## CsFeO2 (No. 122)
r²SCAN+U fit to orders, Monte Carlo results
Néel temperature from energy mapping: 843 K